When vacancy-assisted Fe migration in RuSi (Pm$\bar{3}$m) (on Si's site, paired with a vacancy of Si) is calculated with RPBE on r²SCAN geometries (remark: not checked against measurements), the vacancy–solute binding energy, positive for attraction is -0.04 eV. We ran PBEsol on r²SCAN geometries on vacancy-assisted Pt migration in TiSi$_{2}$ (Cmcm) (on Si's site, paired with a vacancy of Si, axes a < c < b) (remark: not checked against measurements) and found that its vacancy–solute binding energy, positive for attraction is -0.19 eV.